Formula, Space group, System, Theory, Remark, Work function φ [eV]
MnBiSbTe4, -, "neutral point defect v_Te (next to 3 Mn and 3 Sb) in a sheet, 28 atoms per supercell", PBEsol, doubtful, 4.0
NiCuAl, #156, "(11-20) face, film thickness 4.0 Å", PBEsol, -, 4.5
B20 RuSi, -, "(001) face, film thickness 9.5 Å", PBE, -, 4.6
Zr2VN3, #164, "(10-10) face, film thickness 8.1 Å", PBE, doubtful, 2.9
CoNiGe2Si2, #160, "(11-20) face, film thickness 3.9 Å", PBE, -, 4.5
TiMoRe2, #225, "(110) face, film thickness 4.4 Å", PBE, -, 4.5
SnPbGe2, #31, "(100) face, film thickness 8.8 Å", LDA, -, 4.7
Ru2PtNi, #156, "(11-20) face, film thickness 5.4 Å", PBEsol, -, 4.8